cuprite (cuprous oxide), Cu-site C (C_Cu)
functional: hybrid DFT (HSE06)
shortest C–O bond length, q = +1: 1.17 angstrom
distance of the C atom from the lattice site, charge +1: 1.77 angstrom

beta-gallium oxide, O-site C (C_O), 4i site, CN = 3 (Ga), mean d = 1.87 Å
functional: DD-RSH-CAM
shortest C–O bond length, q = +4: 1.23 angstrom
distance of the C atom from the lattice site, charge +4: 1.60 angstrom
shortest C–O bond length, q = +2: 1.24 angstrom
distance of the C atom from the lattice site, charge +2: 1.06 angstrom
shortest C–O bond length, q = 0: 1.56 angstrom
distance of the C atom from the lattice site, charge 0: 0.62 angstrom

α-tin monoxide [P4/nmm, no. 129], Sn-site C (C_Sn)
functional: DD-RSH-CAM
shortest C–O bond length, q = 0: 1.30 angstrom
distance of the C atom from the lattice site, charge 0: 1.01 angstrom

rhombohedral yttrium oxyfluoride, interstitial C atom (C_i)
functional: DD-RSH-CAM
shortest C–O bond length, q = +4: 1.25 angstrom
shortest C–O bond length, q = +2: 1.29 angstrom
shortest C–O bond length, q = +1: 1.41 angstrom
shortest C–O bond length, q = 0: 1.51 angstrom